Formula  Space group  Method  Result
ThSnBr6  P42/m  r2SCAN+rVV10  mass density 5.55 g/cm³; decomposition energy ΔE<sub>d</sub> (compound minus competing phases) 83 meV atom⁻¹; cohesive energy 3.80 eV/atom
Ni<sub>3</sub>InN  Pm-3m  r2SCAN+rVV10  mass density 9.05 g/cm³; decomposition energy ΔE<sub>d</sub> (compound minus competing phases) -74 meV atom⁻¹; cohesive energy 4.61 eV/atom; D(E<sub>F</sub>) 0.30 per eV per atom
BaSrIr  F-43m  DFT (PBE)  mass density 6.89 g/cm³; decomposition energy ΔE<sub>d</sub> (compound minus competing phases) 70 meV atom⁻¹; cohesive energy 3.70 eV/atom; D(E<sub>F</sub>) 1.07 per eV per atom
Ti4Ni2Cu2Hg3  I4/mmm  DFT (r2SCAN)  mass density 9.97 g/cm³; decomposition energy ΔE<sub>d</sub> (compound minus competing phases) 84 meV atom⁻¹; cohesive energy 3.51 eV/atom; D(E<sub>F</sub>) 0.64 per eV per atom
Ir3Au2B2  P-4m2  DFT (r2SCAN)  mass density 17.89 g/cm³; decomposition energy ΔE<sub>d</sub> (compound minus competing phases) 65 meV atom⁻¹; cohesive energy 5.88 eV/atom; D(E<sub>F</sub>) 0.37 per eV per atom
Na<sub>2</sub>Zr<sub>6</sub>N<sub>7</sub>  P-3m1  r2SCAN+rVV10  mass density 5.65 g/cm³; decomposition energy ΔE<sub>d</sub> (compound minus competing phases) 30 meV atom⁻¹; cohesive energy 6.50 eV/atom; D(E<sub>F</sub>) 0.27 per eV per atom
Mn<sub>3</sub>Al<sub>5</sub>  I4/mmm  DFT (r2SCAN)  mass density 4.42 g/cm³; cohesive energy 3.74 eV/atom; D(E<sub>F</sub>) 0.285 per eV per atom
TlSbO<sub>3</sub>  P-31c  vdW-DF3-opt2  mass density 6.94 g/cm³; decomposition energy ΔE<sub>d</sub> (compound minus competing phases) -84 meV atom⁻¹
Ba<sub>2</sub>Ir<sub>2</sub>Al  C2/c  DFT (PBE)  mass density 8.97 g/cm³; cohesive energy 4.73 eV/atom; D(E<sub>F</sub>) 0.45 per eV per atom
Nb2CCl2  R-3m  rev-vdW-DF2  mass density 5.34 g/cm³; decomposition energy ΔE<sub>d</sub> (compound minus competing phases) -24 meV atom⁻¹; D(E<sub>F</sub>) 0.29 per eV per atom
molybdenum diarsenide  Cmc2<sub>1</sub>  DFT (r2SCAN)  mass density 7.96 g/cm³; decomposition energy ΔE<sub>d</sub> (compound minus competing phases) 30 meV atom⁻¹; cohesive energy 4.03 eV/atom; D(E<sub>F</sub>) 0.17 per eV per atom
RbNbO(SO<sub>4</sub>)<sub>2</sub>  Pnma  DFT (r2SCAN)  mass density 3.26 g/cm³; decomposition energy ΔE<sub>d</sub> (compound minus competing phases) -33 meV atom⁻¹; cohesive energy 4.94 eV/atom
NaCaYCl6  R3  r2SCAN+rVV10  mass density 2.44 g/cm³; decomposition energy ΔE<sub>d</sub> (compound minus competing phases) 29 meV atom⁻¹; cohesive energy 4.32 eV/atom
potassium trichloride  Pa-3  r2SCAN+rVV10  mass density 2.15 g/cm³; decomposition energy ΔE<sub>d</sub> (compound minus competing phases) 15 meV atom⁻¹; cohesive energy 2.48 eV/atom
Pb<sub>2</sub>BiF<sub>7</sub>  Cm  DFT (r2SCAN)  mass density 8.02 g/cm³; decomposition energy ΔE<sub>d</sub> (compound minus competing phases) 41 meV atom⁻¹; cohesive energy 3.96 eV/atom
Ba2PtO  P63/mmc  DFT (r2SCAN)  mass density 7.68 g/cm³; decomposition energy ΔE<sub>d</sub> (compound minus competing phases) 163 meV atom⁻¹; cohesive energy 4.81 eV/atom